Computed values

crystal & symmetry & system & method & remark & surface energy [J/m2] \\
\hline
(01-12) Ba2SrWO6 surface & No. 148 & - & DFT (r2SCAN) & - & 0.89 \\
ErWC2 & R-3m & (10-14) surface & DFT (r2SCAN) & - & 1.13 \\
(31-2) Fe4Co5Ge surface & No. 12 & - & DFT (r2SCAN) & - & 2.39 \\
(211) LuPt2Si surface & No. 62 & - & DFT (r2SCAN) & - & 1.55 \\
(100) double perovskite Cs2NaInF6 surface & - & - & DFT (r2SCAN) & - & 0.41 \\
PtSnSe & P213 & (100) surface & r2SCAN+rVV10 & - & 1.14 \\
LiBaSb & Pnma & (001) surface & DFT (r2SCAN) & - & 0.57 \\
(102) GdCuSb2 surface & No. 129 & - & DFT (r2SCAN) & - & 0.74 \\
(001) DyAgSe2 surface & No. 109 & - & DFT (r2SCAN) & perhaps lowered by a distortion & 0.39 \\
(201) HfZrC surface & No. 12 & - & DFT (r2SCAN) & - & 1.98 \\
Ba3Si6O12N2 & P-3 & (0001) surface & DFT (r2SCAN) & - & 0.90 \\
(110) PtGa15Ge4Sb8Te4 surface & No. 8 & - & r2SCAN+rVV10 & - & 0.76 \\
(211) tetragonal Nb5Ge3 surface & - & - & r2SCAN+rVV10 & - & 2.56 \\
Rb3Bi2I6Cl3 & P-3m1 & (10-12) surface & r2SCAN+rVV10 & - & 0.16 \\
(10-13) Hf3C2N surface & No. 164 & - & r2SCAN+rVV10 & - & 2.48 \\
(010) Ta3Al2Si4 surface & No. 5 & - & DFT (r2SCAN) & - & 2.14 \\
Hf5FeSb2 & I4/mcm & (210) surface & DFT (r2SCAN) & - & 1.50 \\
(101) Li3CuAg4 surface & No. 139 & - & DFT (r2SCAN) & - & 0.82 \\
(111) SrSn3Se4 surface & No. 6 & - & DFT (r2SCAN) & - & 0.29 \\
(100) wurtz-stannite AgCd2GaS4 surface & - & - & r2SCAN+rVV10 & - & 0.56 \\
(101) HfMnAs surface & No. 62 & - & r2SCAN+rVV10 & - & 2.10 \\
Hg8Cd7RhO16 & C2/m & (010) surface & DFT (r2SCAN) & - & 0.52 \\
(11-1) Cu4CdGe2S7 surface & No. 9 & - & DFT (r2SCAN) & may be polar & 0.41 \\
(3-1-21) Fe7PtSe16 surface & No. 148 & - & DFT (r2SCAN) & - & 0.63 \\
(0001) Nb2CS MAX phase surface & - & - & DFT (r2SCAN) & - & 1.01 \\
(101) Ga2Te5 surface & No. 87 & - & r2SCAN+rVV10 & - & 0.43 \\
(0001) Sb6As2Te3 surface & No. 166 & - & r2SCAN+D4 & - & 0.20 \\
HoZnIn & P63/mmc & (0001) surface & DFT (r2SCAN) & - & 1.22 \\
MgGa2SiN4 & I-42m & (112) surface & DFT-PBEsol & may be polar & 2.61 \\
(10-10) YCo6P4 surface & No. 187 & - & DFT (r2SCAN) & - & 1.71 \\
(10-13) BaAgBi surface & No. 194 & - & DFT (r2SCAN) & perhaps lowered by a distortion & 0.61 \\
(013) ZrFeCo surface & No. 74 & - & DFT (r2SCAN) & - & 2.28 \\